{"formula": "ordered Hf₀.₅Ti₀.₅Te₂", "sg": "No. 164", "case": "Bi_Hf, 1-in-4 replacement", "xc": "r²SCAN+rVV10", "energy of substitution [eV]": 3.30}
{"formula": "Al₃N₂As", "sg": "No. 44", "xc": "r²SCAN+SOC", "density of states within about 0.4 eV of the Fermi energy [states/eV per atom]": 0.114}
{"formula": "Sn₂SiGeO₈", "sg": "No. 71", "case": "neutral V_O (next to 1 Ge, 1 Si and 1 Sn), periodic cell with 24 atoms", "xc": "mBJ", "calculated widest DOS gap near the Fermi level EF [eV]": 2.828, "calculated HOMO-LUMO energy gap ΔEHL [eV]": 2.828}
{"formula": "NbTiS₄", "sg": "No. 187", "case": "neutral Ti_Nb, periodic cell with 24 atoms", "xc": "PBE", "density of states within about 0.4 eV of the Fermi energy [states/eV per atom]": 0.500}
{"formula": "NiCuAl₂", "sg": "No. 123", "xc": "PBE", "density of states within about 0.2 eV of the Fermi energy [states/eV per atom]": 0.225}
{"formula": "(112̄0) RbLuSe₂ surface", "sg": "No. 166", "case": "4.2 Å thick film", "xc": "PBE", "VBM depth below vacuum [eV]": 5.05}
{"formula": "Sc₂Pb₄NbBiO₁₂", "sg": "No. 25", "xc": "r2SCAN", "heat of formation [eV/atom]": -2.16}
{"formula": "(100) SnSi₂Ge₃ surface", "sg": "No. 119", "case": "hydrogen-terminated film, 6.1 Å thick", "xc": "HSE06@PBE", "VBM depth below vacuum [eV]": 4.85}
{"formula": "orthorhombic tridymite (SiO₂)", "sg": "No. 20", "case": "(110)-oriented surface, 13.2 Å thick film", "xc": "PBE+D3(BJ)", "VBM depth below vacuum [eV]": 6.52, "measured": "SiO2 (amorphous): ionisation energy = 9.4 eV"}
{"formula": "InGaPAs", "sg": "No. 6", "xc": "r2SCAN", "cell volume per atom [A^3/atom]": 24.1}
{"formula": "SnZr₃O₄F₆", "sg": "No. 225", "xc": "PBE", "electron band mass [mₑ]": 1.04}
{"formula": "HfZrTi2W8", "sg": "P3m1", "xc": "PBE", "density of states within about 0.4 eV of the Fermi energy [states/eV per atom]": 0.583}
{"formula": "MgAl₂Si₂", "sg": "No. 164", "xc": "PET-OMat-S (machine-learned potential)", "heat of formation [eV/atom]": 0.00}
{"formula": "(112̄0) InGaAsSb surface", "sg": "No. 160", "case": "6.6 Å thick film", "xc": "RPBE", "electron affinity (EA) [eV]": 4.44}
{"formula": "β1-Cu₃Al", "xc": "LDA", "density of states within about 0.2 eV of the Fermi energy [states/eV per atom]": 0.270, "⟨vF⟩ [10⁵ m/s]": 11.87}
{"formula": "(111) Mg₃P₂ surface", "sg": "No. 224", "case": "6.9 Å thick film", "xc": "revPBE+D3", "VBM depth below vacuum [eV]": 3.81}
{"formula": "ordered Sc₀.₅In₀.₅N", "sg": "No. 8", "xc": "PBEsol", "heat of formation [eV/atom]": -0.93}
{"formula": "(010) PdNiGe₂ surface", "sg": "No. 26", "case": "18.0 Å thick film", "xc": "PBEsol", "calculated band gap [eV]": 0.00}
{"formula": "In2Ga2AlAs5", "sg": "R3m", "xc": "PBEsol", "cell volume per atom [A^3/atom]": 24.9}
{"formula": "Hf₂ZrTiN₄", "sg": "No. 25", "case": "neutral V_Hf (site 1 of 2), periodic cell with 32 atoms", "xc": "PBE", "mean outward displacement of first-shell atoms from the defect site [angstrom]": 0.087, "maximum host-atom displacement [angstrom]": 0.101}
{"formula": "BaCo₂As₂", "sg": "No. 139", "xc": "r2SCAN", "magnetic moment [μ_B/atom]": 0.18}
{"formula": "(001) Sc₂AlN₃ surface", "sg": "No. 71", "case": "9.2 Å thick film", "xc": "PBEsol", "electron affinity (EA) [eV]": 2.49}
{"formula": "In2Al8P5As5", "sg": "Cm", "xc": "PBEsol", "cell volume per atom [A^3/atom]": 23.0}
{"formula": "(001) ordered NiGe₀.₅Si₀.₅ surface", "sg": "No. 11", "case": "5.8 Å thick film", "xc": "r2SCAN", "remark": "doubtful", "D(EF) [states/eV per atom]": 0.555}